gaseous S2Cl2, name: disulfur dichloride / ωB97X-D3(BJ) / Hirshfeld charge on each Cl atom: -0.07 e / Hirshfeld charge on each S atom: 0.07 e
gaseous Si2HCl5⁺, doublet, cation of: pentachlorodisilane / ωB97X-D3(BJ) / Hirshfeld charge on each Cl atom: 0.04 e / Hirshfeld charge on the SiH group: 0.40 e / Hirshfeld charge on the Si atom that bears no H: 0.37 e / Hirshfeld spin population on each Cl atom: 0.09 / Hirshfeld spin population on the SiH group: 0.32 / Hirshfeld spin population on the Si atom that bears no H: 0.25